Calculated properties

| compound | case | theory | remark | shortest bond length Si-Si [Å] | longest bond length Si-Si [Å] | bond length Si-Cl (to the adsorbate) [Å] |
|---|---|---|---|---|---|---|
| bare (100)-oriented silicon surface with asymmetric dimers in a primitive (2×2) pattern | surface Si atom (bonded to 3 Si, and to Cl of the adsorbate; 0.4 Å below the adsorbate-free surface's top heavy atom) beside reacted SiCl2 (split into ClSi (on Si) and Cl (on Si)), surface coverage 0.85 nm⁻² | r²SCAN+rVV10 | other products may be lower | 2.35 | 2.40 | 2.08 |